First-principles data

When a W atom (bonded to O and 4 F, and to O of the surface) of intact adsorbed WOF4 on hydroxylated α-Al2O3(0001) slab carrying 15.3 bridging OH groups per square nanometer of surface (coverage 0.73 per nm²) is calculated with r²SCAN+rVV10, the d(W–O) is 1.68 Å, the distance from W to its nearest bonded F neighbour is 1.86 Å, the longest W–F bond length is 1.89 Å, the W–O(surf) bond length is 2.29 Å and the z coordinate relative to the highest non-hydrogen atom of the slab without adsorbate is 2.6 Å.